First-principles data

Within hybrid DFT (HSE06), monoclinic Hg2 S1 Se5 Zn4 (Cm) is found to have a theoretical smallest direct gap of 1.379 eV.